Simulation summary

Task: estimate the r²SCAN+rVV10 result for the reaction Al-O + HF → Al-F + H-O of one molecule with one Al-O bond in vitreous LaAlO₃ (after reaction, 1.79 Å bond chosen as representative, attacked AlO_4 site, leaving O bound to 2 Al and 1 La at 93° and 126° to the reacting bond) (remark: a learned potential made the glass; other bonds change too; the molecule falls apart with no barrier; the attacked bond doesn't fully break).
Answer: Bader charge of the attacked Al 2.50 e, Bader charge of the leaving O -1.53 e, Bader charge of the molecule's F -0.88 e and Bader charge of the transferred H 0.65 e

Q: What does r²SCAN+rVV10 give for the reaction Al-O + HF → Al-F + H-O of one molecule with one Al-O bond in amorphous MgAl2O4 (at one 1.77 Å bond picked as typical, with the attacked Al bonded to 4 O, and the leaving O to 1 Al and 3 Mg at angles of 104°, 115° and 128° to the bond, before the molecule comes) (remark: a learned potential made the glass)?
A: The Bader charge of the attacked Al is 2.47 e and the Bader charge of the leaving O is -1.65 e.

Q: What does r²SCAN+rVV10 give for the reaction Al-O + H2 → Al-H + H-O of one molecule with one Al-O bond in amorphous HfAl2O5 (at one 1.79 Å bond picked as typical, with the attacked Al bonded to 4 O, and the leaving O to 2 Al and 2 Hf at angles of 107°, 109° and 110° to the bond, in the product) (remark: a learned potential made the glass; other bonds change too; the attacked bond doesn't fully break)?
A: The Bader charge of the attacked Al is 2.49 e, the Bader charge of the leaving O is -1.50 e, the Bader charge of the molecule's attacking H is -0.68 e and the Bader charge of the transferred H is 0.66 e.

Task: estimate the r²SCAN+rVV10 result for the reaction Al-O + HCl → Al-Cl + H-O of one molecule with one Al-O bond in vitreous Zr₂Al₂O₇ (at one 2.08 Å bond picked as typical, with the attacked Al bonded to 5 O, and the leaving O to 2 Al and 2 Zr at angles of 91°, 94° and 109° to the bond, before the molecule comes) (remark: a learned potential made the glass).
Answer: Bader charge of the attacked Al 2.49 e and Bader charge of the leaving O -1.51 e